r2SCAN predicts that ThK₅F₉ (Cmc2₁) has a m_e* along c of 0.58 m_0, a m_e* along a of 0.63 m_0 and an electron mass parallel to the b-axis of 0.63 m_0.
r2SCAN gives TaVGe (P4/nmm) an orbital-resolved DOS at E_F for Ta 5d (eV⁻¹ per Ta atom) of 0.66, an orbital-resolved DOS at E_F for V 3d (eV⁻¹ per V atom) of 0.55, an orbital-resolved DOS at E_F for Ge 4s (eV⁻¹ per Ge atom) of 0.010 and an orbital-resolved DOS at E_F for Ge 4p (eV⁻¹ per Ge atom) of 0.11.
r2SCAN gives the 237Np Mössbauer spectrum of Na2CaNpBr8 (P2/m) a δ_IS (Np, rel. to NpAl₂) of -1 mm/s.
r2SCAN predicts that CdAu₃ (I4/mmm) has a density of states at the Fermi energy of 0.24 per eV per atom.
r2SCAN predicts that Ti2NbCu (P4/mmm) has an ε″ (interband, 3 eV) of 13 and an ε″ (interband, 5 eV) of 9.2.
HSE06 gives RhRb₂Cl₆ (Fm3̄m) a calculated electronic band gap of 1.23 eV.
r2SCAN predicts that Ca3Ag2Zn9 (Immm) has an electric field gradient (EFG) V_zz at silver nuclei of 7.64 ×10²¹ V/m² and an Ag-site field-gradient asymmetry parameter of 0.41.
r2SCAN gives Cu₄Pd (P4₂/m) a reflectance at 450 nm of 58 %, a reflectance at 550 nm of 63 %, a reflectance at 633 nm of 68 % and a reflectance at 650 nm of 68 %.
Experimentally, FeVO4 (phase I, P-1) has a band gap of 2.1 eV. HSE06 predicts that wolframite-type iron vanadate has a calculated electronic band gap of 2.80 eV.
r2SCAN predicts that Ba₂PO₄I (P2₁/c) has a number of 5p electrons per iodine atom in filled states of 5.7 and a band center ε_5p − E_VBM of occupied I states of -0.59 eV.
r2SCAN predicts that Cu₂Ti₃O (P4₁32) has a d ln M/d ln V of 3.49 and a bulk modulus of 163 GPa.
r²SCAN+rVV10 gives SnAgBaNaSe₄ (I4̄) a number of 5p electrons per tin atom in filled states of 2.1, a number of 4p electrons per selenium atom in filled states of 4.9 and a band center ε_4p − E_VBM of occupied Se states of -2.57 eV.
r²SCAN shifted to the HSE06 gap gives CrAgRbO₄ (P31c) a static refractive index n(0) of 1.97, an ε_inf of 3.90, a refractive index at 589 nm of 2.08, an optical birefringence (λ → ∞) of 0.039, an optical birefringence at 589 nm of 0.069 and an Abbe no. of 12.
r2SCAN gives Al₃Pd₂Ce (P6/mmm) a magnitude of e²qQ/h at the Al site of 6.10 MHz and an Al NQR frequency ν_NQR (highest line) of 1.82 MHz.
r2SCAN predicts that Mn3Ni5 (Cmmm) has an E_form of -0.22 eV atom⁻¹.
r²SCAN shifted to the HSE06 gap predicts that Ir₂TaScSb₂ (Pmn2₁) has a static refractive index n(0) of 3.73, an ε_inf of 13.9, a refractive index at 589 nm of 4.45, an optical birefringence (λ → ∞) of 0.014, an optical birefringence at 589 nm of 0.011 and a direct absorption onset at α = 1 μm⁻¹ of 2.12 eV.
r²SCAN+rVV10 shifted to the HSE06 gap gives Bi2InS4Cl (C2/m) a static refractive index n(0) of 3.00, an ε_inf of 9.01, a refractive index at 589 nm of 3.33, an optical birefringence (λ → ∞) of 0.139, an optical birefringence at 589 nm of 0.176 and a direct absorption onset at α = 1 μm⁻¹ of 2.59 eV.
r²SCAN+rVV10 predicts that U₂AcTl₃Te₆ (C2/m) has a shortest U–Te bond length of 3.17 angstrom, a shortest Ac–Te bond length of 3.30 angstrom and a shortest Tl–Te bond length of 3.40 angstrom.
r2SCAN predicts that In₃RhY₂ (Pmm2) has an ε″ (interband, 0.5 eV) of 70, an ε″ (interband, 0.75 eV) of 36, an ε″ (interband, 1 eV) of 25, an ε″ (interband, 1.25 eV) of 23, an ε″ (interband, 1.5 eV) of 22 and an ε″ (interband, 2 eV) of 16.
r2SCAN predicts that YSn2 (Cmcm) has a worst-axis resistivity scaling figure of merit ρ_0 × λ of 21.9 ×10⁻¹⁶ Ω m².
r2SCAN predicts that NbRaO₃ (Pm3̄m) has an ε_1 at 633 nm of -0.71 and an imaginary permittivity ε″ at 633 nm of 0.28.
r2SCAN gives Zn₇Co₅Mg (Imm2) a μ_0M of 0.48 T and a spin polarization of the density of states at the Fermi level of 26 %.
r2SCAN predicts that AuLa₄C (C2/c) has a spectral width of the indefinite-permittivity range of 0.00 eV and an interband ε_2 averaged over 800–2500 nm of 39.
r2SCAN predicts that Hf3PtAl3Si2 (P-62m) has a small-sphere absorption in water over the 400–700 nm range of 12 μm²/μm³ and a small-sphere absorption in water over the 700–1350 nm range of 4.9 μm²/μm³.